Computed values

Formula  Symmetry  Theory  Calculated energy gap [eV]
MgCu2WN4  I-42m  WC  0.00
orthorhombic Pb₄BiSbBr₂  Imma, orthorhombic  GGA-PBEsol  0.00